r2SCAN run on BaSrGe2 (Pmc21), La substituting for Ba, 1 in 8 finished: density of states within about 0.4 eV of the Fermi level = 0.427 states/eV per atom